Simulation summary

1. pair of neutral C and Kr atoms in vacuum, lowest-energy electronic solution found, vs. two non-interacting atoms: scalar-relativistic LDA (remark: not checked against measurements) interatomic potential energy U(r) at r = 0.4 Å 905.3 eV, interatomic potential energy U(r) at r = 0.45 Å 654.5 eV, interatomic potential energy U(r) at r = 0.5 Å 484.8 eV, interatomic potential energy U(r) at r = 0.6 Å 284.8 eV, interatomic potential energy U(r) at r = 0.7 Å 177.5 eV, interatomic potential energy U(r) at r = 0.8 Å 111.7 eV
2. an isolated pair of neutral K and Br atoms, lowest electronic state found, relative to the separate atoms: scalar-relativistic LDA (remark: not checked against measurements) interatomic potential energy U(r) at r = 0.5 Å 1239.0 eV, interatomic potential energy U(r) at r = 0.6 Å 697.7 eV, interatomic potential energy U(r) at r = 0.7 Å 431.1 eV, interatomic potential energy U(r) at r = 0.8 Å 281.3 eV, interatomic potential energy U(r) at r = 0.9 Å 187.3 eV, interatomic potential energy U(r) at r = 1 Å 124.7 eV